Simulation summary

compound; method; remark; valence band lineup (film measured from the substrate) [eV]; conduction band lineup (film measured from the substrate) [eV]
rhombohedral MoS2(0001) deposited on KHoS2(0001); r2SCAN+rVV10 with HSE06 band edges; 4f levels left out; -0.55; -2.32